Simulation summary

According to transition-state theory on optB88-vdW//r2SCAN+rVV10, NH3 adsorbed on a full inhibitor layer of (dimethylamino)trimethylsilane (bound by SiMe3(NMe2) + H* → SiC3H9* + C2H7N; 2.8 per nm²) on a-SiO2 slab with 4.1 surface OH per nm² (surface cell area 1.45 nm²) (remark: r2SCAN+rVV10 missed its lab check on layers' densities and losses; one patch of a glass that a learned potential made; the slab has a lower form) has an Arrhenius E_a for molecular desorption at 250 °C of 0.27 eV, a log10 of the rate coefficient for molecular desorption in s⁻¹ at 150 °C of 11.7, a log10 of the rate coefficient for molecular desorption in s⁻¹ at 250 °C of 12.3, a log10 of the rate coefficient for molecular desorption in s⁻¹ at 350 °C of 12.7 and a log10 of the rate coefficient for molecular desorption in s⁻¹ at 450 °C of 13.0.